[DFT-r2SCAN] HfTiRh2 (P4/mmm): elastic constant (C11) = 245 GPa, elastic constant (C12) = 151 GPa, elastic constant (C13) = 178 GPa, elastic constant (C33) = 249 GPa, elastic constant (C44) = 51.6 GPa, elastic constant (C66) = 40.7 GPa
[DFT-r2SCAN] Rh3PtB2 (Pm): elastic constant (C46) = -1.3 GPa
[r2SCAN+U] Ni2Rh3O8 (C2/m): elastic constant (C44) = 61.4 GPa, elastic constant (C55) = 63.2 GPa, elastic constant (C66) = 52.8 GPa, elastic constant (C15) = 23.4 GPa, elastic constant (C25) = -4.6 GPa, elastic constant (C35) = 24.8 GPa
[r2SCAN+U] Ca4NiCo3Si8O24 (P1): elastic constant (C45) = 1.0 GPa, elastic constant (C46) = -0.9 GPa, elastic constant (C56) = 3.5 GPa
[DFT-r2SCAN] Sr5Si4 (C2/m): elastic constant (C44) = 40.1 GPa, elastic constant (C55) = 29.0 GPa, elastic constant (C66) = 34.7 GPa, elastic constant (C15) = -7.5 GPa, elastic constant (C25) = 4.4 GPa, elastic constant (C35) = -19.8 GPa
[DFT-r2SCAN] Ta2VRu (P4/mmm): elastic constant (C11) = 407 GPa, elastic constant (C12) = 170 GPa, elastic constant (C13) = 155 GPa, elastic constant (C33) = 397 GPa, elastic constant (C44) = 103 GPa, elastic constant (C66) = 103 GPa
[r2SCAN+rVV10] PuP2S6 (P42/m): elastic constant (C16) = -1.5 GPa
[r2SCAN+U] Cu2Mn(AsO4)2 (P-1): elastic constant (C45) = -1.1 GPa, elastic constant (C46) = 2.1 GPa, elastic constant (C56) = 5.1 GPa
[DFT-r2SCAN] Y2Cu3 (Cmcm): elastic constant (C44) = 18.1 GPa, elastic constant (C55) = 20.3 GPa, elastic constant (C66) = 13.8 GPa
[DFT-r2SCAN] Sc3ZnN (Pm-3m): elastic constant (C11) = 236 GPa, elastic constant (C12) = 52.4 GPa, elastic constant (C44) = 92.1 GPa
[DFT-r2SCAN] AgGa5 (Cmmm) (remark: elastically unstable): elastic constant (C11) = 80.7 GPa, elastic constant (C12) = 65.9 GPa, elastic constant (C13) = 62.6 GPa, elastic constant (C22) = 81.5 GPa, elastic constant (C23) = 55.3 GPa, elastic constant (C33) = 80.1 GPa
[DFT-r2SCAN] Mg3RhPd2In3 (P-62m): elastic constant (C11) = 146 GPa, elastic constant (C12) = 89.6 GPa, elastic constant (C13) = 75.6 GPa, elastic constant (C33) = 81.2 GPa, elastic constant (C44) = 42.7 GPa
[r2SCAN+rVV10] Hg5Re2O10 (P21/c): elastic constant (C46) = 9.9 GPa
[r2SCAN+rVV10] AgInGeSe4 (I-4): elastic constant (C16) = 1.3 GPa
[r2SCAN+U] K2MnF5·H2O (P21/m): elastic constant (C11) = 36.9 GPa, elastic constant (C12) = 18.7 GPa, elastic constant (C13) = 10.7 GPa, elastic constant (C22) = 80.5 GPa, elastic constant (C23) = 22.6 GPa, elastic constant (C33) = 17.5 GPa
[r2SCAN+rVV10] Ba9Bi3N2 (P-3m1): elastic constant (C11) = 52.8 GPa, elastic constant (C12) = 16.3 GPa, elastic constant (C13) = 16.4 GPa, elastic constant (C33) = 54.1 GPa, elastic constant (C44) = 16.9 GPa, elastic constant (C14) = -1.1 GPa
[r2SCAN+rVV10] C17H23Cl2N3O2Zn (P1): elastic constant (C24) = 0.3 GPa, elastic constant (C25) = -2.0 GPa, elastic constant (C26) = -1.7 GPa, elastic constant (C34) = -0.2 GPa, elastic constant (C35) = -0.4 GPa, elastic constant (C36) = 0.5 GPa
[DFT-r2SCAN] ScTaNbO6 (P42nm): elastic constant (C11) = 287 GPa, elastic constant (C12) = 199 GPa, elastic constant (C13) = 167 GPa, elastic constant (C33) = 367 GPa, elastic constant (C44) = 92.8 GPa, elastic constant (C66) = 209 GPa
[DFT-r2SCAN] Hf6Co23 (Fm-3m): elastic constant (C11) = 277 GPa, elastic constant (C12) = 133 GPa, elastic constant (C44) = 110 GPa
[DFT-r2SCAN] Mg4ScS5 (I4/mmm): elastic constant (C11) = 166 GPa, elastic constant (C12) = 50.3 GPa, elastic constant (C13) = 41.3 GPa, elastic constant (C33) = 158 GPa, elastic constant (C44) = 46.2 GPa, elastic constant (C66) = 68.3 GPa
[DFT-r2SCAN] Sr2MnGaS5 (P1): elastic constant (C45) = 0.0 GPa, elastic constant (C46) = 2.9 GPa, elastic constant (C56) = 0.0 GPa
[DFT-r2SCAN] SrSO3 (P21/m): elastic constant (C46) = 3.8 GPa
[DFT-r2SCAN] TaNb4B6 (Cmmm): elastic constant (C44) = 238 GPa, elastic constant (C55) = 253 GPa, elastic constant (C66) = 205 GPa
[DFT-r2SCAN] Sc6IrAl5 (Cmmm): elastic constant (C44) = 83.5 GPa, elastic constant (C55) = 86.6 GPa, elastic constant (C66) = 13.4 GPa
[DFT-r2SCAN] TiTaMo4 (Cmmm): elastic constant (C11) = 366 GPa, elastic constant (C12) = 144 GPa, elastic constant (C13) = 191 GPa, elastic constant (C22) = 379 GPa, elastic constant (C23) = 142 GPa, elastic constant (C33) = 363 GPa
[r2SCAN+rVV10] TiTaTe4 (C2/m): elastic constant (C44) = 28.3 GPa, elastic constant (C55) = 19.2 GPa, elastic constant (C66) = 23.9 GPa, elastic constant (C15) = -3.6 GPa, elastic constant (C25) = -6.8 GPa, elastic constant (C35) = -15.4 GPa
[DFT-r2SCAN] Ca3Au2In (P4/mmm): elastic constant (C11) = 74.6 GPa, elastic constant (C12) = 34.0 GPa, elastic constant (C13) = 37.1 GPa, elastic constant (C33) = 71.4 GPa, elastic constant (C44) = 32.0 GPa, elastic constant (C66) = 28.9 GPa
[DFT-r2SCAN] NdRh2Ge2 (I4/mmm): elastic constant (C11) = 220 GPa, elastic constant (C12) = 106 GPa, elastic constant (C13) = 94.8 GPa, elastic constant (C33) = 191 GPa, elastic constant (C44) = 80.0 GPa, elastic constant (C66) = 99.9 GPa
[r2SCAN+rVV10] C11H18N2Sn (P-1): elastic constant (C45) = 1.1 GPa, elastic constant (C46) = -1.7 GPa, elastic constant (C56) = 0.2 GPa
[DFT-r2SCAN] Ca3Zr2SnN6 (C2/m): elastic constant (C46) = -6.4 GPa
[DFT-r2SCAN] LaZn4 (Cmcm): elastic constant (C11) = 119 GPa, elastic constant (C12) = 51.7 GPa, elastic constant (C13) = 57.3 GPa, elastic constant (C22) = 106 GPa, elastic constant (C23) = 65.1 GPa, elastic constant (C33) = 100 GPa
[DFT-r2SCAN] YMnAl5 (P4/mmm): elastic constant (C11) = 169 GPa, elastic constant (C12) = 11.9 GPa, elastic constant (C13) = 49.3 GPa, elastic constant (C33) = 164 GPa, elastic constant (C44) = 68.7 GPa, elastic constant (C66) = 55.3 GPa